Computed values

r²SCAN+rVV10 run on t-HfO2:Co (P42/nmc) with 6.25% Co on the cation sublattice and 3.12% charge-compensating V_O on the O sublattice, unstressed, disorder represented by a single Hf30Co2O62 quasirandom cell (remark: this method missed its lab check; the tetragonal cell is distorted, and is tetragonal only on average) finished: energy relative to the polar orthorhombic Pca2_1 phase = 16.1 meV per formula unit
ωB97M-V//ωB97X-D3(BJ) run on gas-phase electron-impact dissociative ionization TaO(OH)2 + e⁻ → O⁺ + Ta(OH)2 + 2e⁻ (remark: not checked against measurements; a ground state's spin is unsure) finished: thermochemical onset at 0 K = 21.43 eV
DFT (r2SCAN) run on Li interstitial in a-TiO2, charge +1 e, most stable site in each amorphous cell, cell-averaged (remark: a learned potential made the glass) finished: Bader partial charge of lithium = 0.92 e, total magnetisation = 0 μ_B
PBE0-D3(BJ)//ωB97X-D3(BJ) run on entrance-channel complex of the gas-phase WCl5 + Si(NH2)4 → W(NHSi(NH2)3)Cl4 + HCl reaction, doublet; second reactant: a molecular model of an amino group; surface modeled: silicon nitride (remark: not checked against measurements; strong spin-orbit coupling is left out) finished: H − H(separated reactants) at 298 K = -126.5 kJ mol⁻¹
ωB97X-D3(BJ) run on product complex of the gas-phase silylation Rh(C2H4)2(acac) + Si2H6 → Rh(C2H4)2(SiH3) + SiH3OC(CH3)(CHC(CH3)(O)), singlet; acac: acetylacetonate finished: Rh–O distance (bond broken in the reaction) = 3.33 Å, MBO of the Rh–O bond that breaks in the reaction = 0.00, breaking Si–Si bond length = 3.91 Å, Mayer bond order of the breaking Si–Si bond = 0.06, d(Rh–Si) for the bond formed by the reaction = 2.30 Å, MBO of the Rh–Si bond that forms in the reaction = 0.96
r²SCAN+rVV10//rev-vdW-DF2 run on the reaction SiHCl3* → SiCl3* + H* on Co/Si-terminated CoSi(100) (remark: the same calculation in rev-vdW-DF2 missed its lab check; it probably has a faster way to split; an earlier saddle may be higher; the slab's lower magnetic state isn't used; further bonds break past the saddle; the top lies below the separated reactants or products) finished: transition-state energy relative to the gas-phase reactant = -1.32 eV
B2GP-PLYP-D3(BJ)//ωB97X-D3(BJ) run on the gas-phase ion-pair formation e⁻ + VMe2 → VMe⁺ + CH3⁻ + e⁻ (remark: not checked against measurements; a structure keeps a stray imaginary mode) finished: thermochemical onset at 0 K = 9.10 eV
HSE06 on r²SCAN+rVV10 geometries run on polar orthorhombic (Pca21) ZrO2 with Gd on 6.25% of the cation sites and compensating vacancies on 1.56% of the O sites, (111) film at 0% biaxial strain, one quasi-random Zr30Gd2O63 cell, lowest unconstrained path found for polarization reversal in 32 formula units (remark: not checked against measurements) finished: polarisation switching barrier = 15.5 meV per formula unit
RPBE run on fluorite-type NiSi2, substitutional Mo on the Ni site (remark: not checked against measurements) finished: relaxation volume ΔV_rel = 6.8 Å3, biaxial strain coefficient of the formation energy, (001) plane, tensile strain positive = -34 meV/%, formation energy change per unit tensile strain under [100] uniaxial stress = -10 meV/%
r²SCAN+rVV10 run on polar orthorhombic (Pca21) HfO2 with In on 6.25% of the cation sites and Nb on 6.25% of the cation sites, stress-free, one quasi-random Hf28In2Nb2O64 cell, uniform polarization reversal with oxygen crossing the cation planes, through Pbcm finished: average anion displacement during polarization switching, measured against the cations = 0.689 Å, effective charge of an anion over its travel = -2.04 e
HSE06 (partly with r²SCAN force constants) + T-matrix and Boltzmann transport run on diamond cubic Si (Fd-3m), Co on Si's site, neutral, 1 unpaired electron, 1e20 defects/cm³ (remark: the same calculation in r2SCAN missed its lab check; leaves out scattering by the defect's spin or reorientation; rough, as its electronic state depends on the k-points) finished: 300 K lattice thermal conductivity with phonon MFPs boundary-limited to 20 nm = 11.9 W/m-K, 300 K lattice thermal conductivity with phonon MFPs boundary-limited to 100 nm = 20.2 W/m-K, 300 K lattice thermal conductivity with phonon MFPs boundary-limited to 1000 nm = 26.9 W/m-K
DFT (r2SCAN) run on Cl substituting for Si at the coincidence interface of B20 CoSi(001) with Ta-terminated WC-type TaN(0001), one solute atom per 1.54 nm², with TaN strained -0.5% and -1.5% to fit a 8:21 surface-cell match at 0° rotation (remark: this method missed its lab check; an idealized interface, with no sites tried inside the TaN; the host has moments that may be an artifact; the interface was relaxed in a higher electronic state; the conductor would break within itself first) finished: Δ(2γ_int) per solute atom in the Rice-Wang model, solute on the TaN fracture surface (negative = embrittling) = -3.69 eV, segregation-induced change in W_sep per unit area (solute staying on the TaN fracture surface) = -0.38 J m-2
rev-vdW-DF2 run on SiFCH3* → CH3* + SiF* on Si-terminated PtSi(011) (b < a < c) (remark: this method missed its lab check) finished: barrier height from the adsorbed reactant to the transition state = 1.07 eV
HSE06-D3//r²SCAN+rVV10 run on HCl adsorbate on NH2-modified α-cristobalite SiO2(101) (NH2: 4.9 nm⁻²), coverage 0.61 per nm², reacted: split into Cl (unbound) and H (on N), 1 Cl-H bond opened (remark: not checked against measurements; the surface is metastable, as it has a lower form; other products may be lower) finished: reactive adsorption energy E_ads vs. gas-phase adsorbate (more negative = stronger binding) = -0.79 eV
r²SCAN+rVV10 run on isolated W atom on suspended single-layer h-BN containing a V_B, strained 2% biaxially in tension, where the atom settles on the sheet (remark: this method missed its lab check) finished: vertical distance from the sheet midplane = 1.15 Å
DFT (r2SCAN) run on reduced-density amorphous InGaZnO4 (ρ = 5.24 g cm⁻³), O atom (bonded to 3 In and 1 Zn; 3.63 Å from the defect) at an O vacancy (charge 0; the missing O was bonded to 2 Ga and 1 Zn; nearest metals Zn at 1.5 Å, Ga at 1.5 Å, Ga at 2.6 Å, In at 3.3 Å and In at 3.8 Å) (remark: such values missed their lab check; a learned potential made the glass; includes a lasting rearrangement of the glass) finished: ¹⁷O C_Q = 3.63 MHz, asymmetry parameter of the nuclear quadrupole interaction = 0.70
PBE0-D3(BJ) on r²SCAN+rVV10 geometries run on a-SiCN:H with 39 at.% H (modeled as Si36N22C28H54), reaction Si-CH3 + HCl → Si-Cl + CH4 of one molecule with one Si-CH3 bond, for one typical 1.87 Å bond joining the target Si (neighbors: 1 H, 3 C) to the leaving C (neighbors: 3 H, 1 Si, angles to this bond 105°, 113° and 114°) (remark: the glass is a bond-switching model; the highest of 2 saddles; a higher saddle may lie on the way) finished: calculated Eg (Γ point, TS) = 5.13 eV
rev-vdW-DF2 run on splitting of CCHCHCCHC* into co-products CCHCHC* and CHC* on the (111) face of nickel (remark: this method missed its lab check; the barrier may be too low, as DFT didn't follow the whole path) finished: barrier height from the adsorbed reactant to the transition state = 1.12 eV
rev-vdW-DF2 run on H–O bond scission of OH* to H* + O* over the Al termination of Al3Ta(110) finished: length of the breaking O-H bond in the transition state = 1.33 Å, magnitude of the TS imaginary frequency with the slab atoms held fixed = 1390 cm⁻¹, q_ads(TS), net Bader charge = -1.51 e, zero-point vibrational energy correction to the forward reaction barrier = -0.18 eV
r²SCAN+rVV10 run on tetragonal (P42/nmc) Hf0.5Zr0.5O2 with Ca on 3.12% of the cation sites and compensating vacancies on 1.56% of the O sites, stress-free, one quasi-random Zr16Hf15CaO63 cell (remark: not checked against measurements) finished: isotropic aggregate bulk modulus, (KV + KR)/2 = 186 GPa, Hill-averaged shear modulus = 67 GPa
DFT (LDA) run on CaTiO3 (perovskite, 8 f.u.) with Ga-for-Ti substitution (×1) and interstitial H (×1), zero-stress geometry in P1, lowest-energy atomic arrangement found, axes chosen so that apc ≤ bpc ≤ cpc (remark: the same calculation in r2SCAN+rVV10 missed its lab check; the cell is polar, so this may be a frozen ferroelectric's response) finished: polar soft-mode frequency ωSM along a = 129 cm⁻¹, soft TO mode frequency for E ∥ b = 129 cm⁻¹, frequency of the c-polarised soft phonon = 97 cm⁻¹, soft-mode share of the a-axis lattice permittivity = 0.17, relative weight of the soft mode in the phonon part of the permittivity (E ∥ b) = 0.15, soft-mode fraction of the ionic dielectric tensor component ε_ion,cc = 0.16
r²SCAN+rVV10 run on GaF3(01-12) at its fivefold site, top Ga atom (originally bonded to 5 F) carrying 1 hfac (the surface has 1 F fewer), 2.01 nm² cell finished: net Bader charge on the Ga atom = 2.24 e, total ligand charge by Bader partitioning = -0.65 e, outward relaxation of the Ga atom = 0.20 Å, shortest Ga-surface bond distance, d_min = 1.86 Å, remaining back-bond count of the Ga atom to the surface = 5
RPBE run on (21-31) twin boundary in WC-type TaN (remark: not checked against measurements) finished: work of separation, W_sep = 3.10 J m-2
HISS run on zincblende GaAs, substitutional Si on the Ga site neighboring an As-site vacancy, total magnetic moment 1 μB for q = +1 and 0 μB for q = 0 (remark: one charge is never the lowest (negative U); such values missed their lab check) finished: structural relaxation energy of the q = +1 state from the atomic positions of the q = 0 state = 0.32 eV, Huang–Rhys factor S for relaxation in charge state +1 from the geometry of charge state 0 = 18, ħω_eff, charge state q = +1, along the +1/0 configuration coordinate = 17 meV, structural relaxation energy of the q = 0 state from the atomic positions of the q = +1 state = 0.40 eV, Huang–Rhys factor S for relaxation in charge state 0 from the geometry of charge state +1 = 19, ħω_eff, charge state q = 0, along the +1/0 configuration coordinate = 21 meV
LDA on r²SCAN+rVV10 geometries run on freestanding (210)-oriented antipolar Pbca HfO2 thin film with a thickness of 3 cation layers, clean slab, indexed to a 10.0 × 5.2 × 5.0 Å bulk cell (remark: not checked against measurements; it may have no barrier to the lower form; only metastable) finished: surface energy σ (mean of both faces) = 2.1 J m-2, excess energy over the monoclinic bulk crystal (space group P21/c) = 1635.3 meV per cation, magnitude of the vacuum-level step across the film = 0.04 eV
HISS run on single water molecule incorporated molecularly or as two hydroxyl groups in amorphous indium gallium zinc oxide (In:Ga:Zn = 4:1:1), at a site beside a void where it rests at charge 0 as two hydroxyls, with O bonded to Zn at 2.08 Å, In at 2.26 Å, In at 2.26 Å, and O bonded to In at 2.09 Å, In at 2.17 Å, Fermi level at the conduction band minimum, against water vapour (remark: a learned potential made the glass; not checked against measurements, and a related check on crystals missed; without dispersion; one site in one model) finished: E^f (q = 0) = -1.16 eV
DFT (r2SCAN) run on monoclinic HfO2, space group P21/c, with Al on 3.12% and V on 3.12% of cation sites, unstressed, disorder represented by a single Hf30AlVO64 quasirandom cell (remark: not checked against measurements) finished: average ion-clamped dielectric constant ε∞ = 4.63
RPBE//rev-vdW-DF2 run on C2H5 on Si-terminated NbSi2(10-12) (remark: the same calculation in rev-vdW-DF2 missed its lab check) finished: formation energy ΔEf with respect to gaseous CH4 and H2 = 1.24 eV
transition-state theory on HSE06-D3(BJ)//r²SCAN+rVV10 with a CCSD(T) cluster correction run on Si0.5Ge0.5(100) 2×1 with a single Cl bonded to each dimer atom, etch step (*Ge)(*Si)SiCl2 + HCl(g) → (*Ge)SiCl3 + *SiH (HCl breaking the Si-Si back bond; once the site has reacted with 1 Cl2), 1.22 nm² slab cell (remark: r2SCAN+rVV10 missed its lab check on barriers; includes the strain of a crowded layer; one random arrangement of the alloy) finished: log10 of the rate per empty site in s⁻¹ for gas-phase reactant at 1 Torr crossing the barrier at 25 °C = -27.1, log10 of the rate per empty site in s⁻¹ for gas-phase reactant at 1 Torr crossing the barrier at 250 °C = -14.4, log10 of the rate per empty site in s⁻¹ for gas-phase reactant at 1 Torr crossing the barrier at 600 °C = -7.6, base-10 logarithm of the forward rate constant in s⁻¹ at 25 °C, with the adsorbed state as the initial state = -20.6, base-10 logarithm of the forward rate constant in s⁻¹ at 250 °C, with the adsorbed state as the initial state = -7.0
transition-state theory on rev-vdW-DF2//r²SCAN+rVV10 run on clean (110) surface of molybdenum, Mo(CO)6 adsorbed on a full inhibitor layer of 1-octanethiol (bound by OctSH → C8H17S* + ½ H2; 5.9 per nm²), less one molecule per cell,, surface cell area 1.54 nm², p = 10 Pa (remark: not checked against measurements; the reference layer relaxed to a lower form; with estimated vibrations) finished: lg θeq for molecular adsorption at 250 °C, with no reactions considered = -11.0
LC-ωPBE-D3(BJ)/SMD//B3LYP-D4 run on the aqueous cleavage of the Si-N bond of Si(NH2)(OH)2-NH2 (a cluster model of silicon nitride) by HF, 3 further explicit waters, etchant at 1 mol/L, associative path (remark: this method missed its lab check; ωB97M-V's Si-N barriers are far below those from measured etch rates) finished: free energy of activation ΔG_act (25 °C, max. rise from reactants or any prior minimum) = 28.7 kJ mol⁻¹, lg(k/s⁻¹) per bond from Eyring theory at 25 °C and c(etchant) = 1 mol/L = 7.8
r²SCAN+rVV10 run on one Ga atom on a substrate-free 1H-WS2 single layer with an isolated S vacancy in the upper atomic plane of S (remark: not checked against measurements) finished: top-to-bottom penetration barrier (Eb) from the as-landed adsorbed state = 5.59 eV, through-sheet diffusion barrier from below, starting at the landing site = 5.07 eV